ScNbO4 (scandium niobate) [Cmc2_1, no. 36], +0.8% (001) biaxial strain; PET-MAD-S 1.6 (machine-learned potential); volume 12.8 Å³/atom